DFT results

tetragonal intermetallic TiNb4 (space group I4/m, tetragonal)
functional: HSE03
electronic DOS in a window of about ±0.4 eV centered on the Fermi energy: 1.247 states/eV per atom

tetragonal barium platinum arsenide (BaPt2As2) (space group I4/mmm, tetragonal)
functional: r²SCAN+SOC
electronic DOS in a window of about ±0.2 eV centered on the Fermi energy: 0.485 states/eV per atom

trigonal intermetallic Ru2NiCu5 (space group P3m1, trigonal), (11-20) face, 3.9 Å thick film
functional: HISS
magnetic moment: 0.55 μB per atom

orthorhombic hafnium nickel germanide (Hf3Ni2Ge3) (space group Cmcm, orthorhombic), Zr_Hf defect (9-fold site), 16.7% Zr doping
functional: PBEsol
electronic DOS in a window of about ±0.4 eV centered on the Fermi energy: 0.544 states/eV per atom